CdF6SrZn (P312), +2% biaxial strain in the (0001) plane / AM05 / strain energy E_s: 2.968 meV/atom / mean in-plane normal stress in the tension-positive convention: 1.564 GPa
CuLaO2 (P63/mmc), +1% biaxial strain in the (0001) plane / PBEsol / strain energy E_s: 1.583 meV/atom / mean in-plane normal stress in the tension-positive convention: 1.704 GPa
Ag3Cl6CuNa2 (C2), -3.6% biaxial strain in the (100) plane / PBEsol / strain energy E_s: 4.630 meV/atom / mean in-plane normal stress in the tension-positive convention: -0.688 GPa
MgScCu2 (Fm-3m), +1% biaxial strain in the (111) plane / SevenNet-l3i5 (machine-learned potential) / strain energy E_s: 1.392 meV/atom / mean in-plane normal stress in the tension-positive convention: 1.384 GPa
BeHgS4Zn2 (R3m), -0.75% uniaxial strain along [1-100] / r2SCAN / strain energy E_s: 0.268 meV/atom / stress along the uniaxial loading direction (positive for tension): -0.587 GPa
In4TeSe2S (Cm), -1.5% biaxial strain in the (100) plane / LDA / strain energy E_s: 3.292 meV/atom / mean in-plane normal stress in the tension-positive convention: -1.252 GPa
AlGa5N6 (Cmmm), +1% biaxial strain in the (001) plane / r2SCAN / strain energy E_s: 2.107 meV/atom / mean in-plane normal stress in the tension-positive convention: 3.585 GPa
Ag2CdGeSe3Te (Cm), +0.8% biaxial strain in the (010) plane / r2SCAN / strain energy E_s: 0.818 meV/atom / mean in-plane normal stress in the tension-positive convention: 0.589 GPa
BPt2 (P63/mmc), +0.75% biaxial strain in the (0001) plane / PET-OMat-S (machine-learned potential) / strain energy E_s: 0.987 meV/atom / mean in-plane normal stress in the tension-positive convention: 1.625 GPa
rock-salt BaO (Fm-3m), -0.5% biaxial strain in the (001) plane / LDA / strain energy E_s: 0.646 meV/atom / mean in-plane normal stress in the tension-positive convention: -0.918 GPa
H4PtSr2 (I4/mmm), +1% biaxial strain in the (001) plane / optB88-vdW / strain energy E_s: 0.868 meV/atom / mean in-plane normal stress in the tension-positive convention: 0.942 GPa
K3Ta2BiO9 (P-3m1), +2.25% biaxial strain in the (0001) plane / WC / strain energy E_s: 12.15 meV/atom / mean in-plane normal stress in the tension-positive convention: 6.351 GPa
chalcopyrite CuGaSe2 (I-42d), +1.6% uniaxial strain along [100], other dimensions held / r2SCAN+D3(BJ)-ATM / strain energy E_s: 1.680 meV/atom / stress along the uniaxial loading direction (positive for tension): 1.548 GPa
AlInN4Sc2 (Pm), +2% uniaxial strain along [010], other dimensions held / MACE-MPA-0 (machine-learned potential) / strain energy E_s: 3.468 meV/atom / stress along the uniaxial loading direction (positive for tension): 4.026 GPa
foordite (Nb2O6Sn), -3.6% uniaxial strain along [100] / SevenNet-0 (machine-learned potential) / strain energy E_s: 5.729 meV/atom / stress along the uniaxial loading direction (positive for tension): -3.696 GPa
Cu2O4Si (I-42d), +1.6% biaxial strain in the (001) plane / PBEsol (remark: doubtful) / strain energy E_s: 1.477 meV/atom
Bi2NaO6Ta (R3), -1.5% biaxial strain in the (10-10) plane / AM05 / strain energy E_s: 2.019 meV/atom / mean in-plane normal stress in the tension-positive convention: -1.523 GPa
NaLi2BiBr6 (R-3), +0.75% biaxial strain in the (0001) plane / PET-MAD-S 1.6+D3(BJ) (machine-learned potential) / strain energy E_s: 0.406 meV/atom / mean in-plane normal stress in the tension-positive convention: 0.307 GPa
stishovite (O2Si) (P42/mnm), -2% uniaxial strain along [100] / BKS (force field) / strain energy E_s: 5.003 meV/atom / stress along the uniaxial loading direction (positive for tension): -10.48 GPa
zinc-blende HgTe, +1.5% biaxial strain in the (110) plane / PET-OMat-S (machine-learned potential) / strain energy E_s: 3.754 meV/atom / mean in-plane normal stress in the tension-positive convention: 1.010 GPa
Al2AsSb (P-4m2), -1.5% uniaxial strain along [110] / MS2 / strain energy E_s: 1.252 meV/atom / stress along the uniaxial loading direction (positive for tension): -1.006 GPa
2H-Si, -1.5% biaxial strain in the (0001) plane / PBEsol / strain energy E_s: 6.606 meV/atom / mean in-plane normal stress in the tension-positive convention: -3.538 GPa
Al2InN3 (Imm2), -0.5% biaxial strain in the (010) plane / PBEsol / strain energy E_s: 0.764 meV/atom / mean in-plane normal stress in the tension-positive convention: -1.843 GPa
Br2CdFTl (P21/m), +0.5% biaxial strain in the (001) plane / r2SCAN+rVV10 / strain energy E_s: 0.108 meV/atom / mean in-plane normal stress in the tension-positive convention: 0.152 GPa